Computed values

We ran AM05 on Ga2AlN2As (Pm) and found that its average DOS within approximately ±0.4 eV of the Fermi level is 0.081 states/eV per atom.
When Li substituting for Be in Rb3NaBe2F8 (P-3m1) (12.5% Li) is calculated with DFT-r2SCAN, the net μ_spin per cell is 1 Bohr magnetons and the largest on-site spin moment is 0.571 Bohr magnetons.
We ran BEEF-vdW on a neutral Ti vacancy in BaPbTi2O6 (Amm2) (30-atom cell, from the pure elements) (remark: doubtful: it includes the strain energy of another functional's geometry) and found that its defect formation enthalpy ΔH_f is 13.1 eV.
We ran PET-OMat-S (machine-learned potential) on ZrPd6In (P4/mmm) and found that its mean atomic volume is 16 Å³/atom.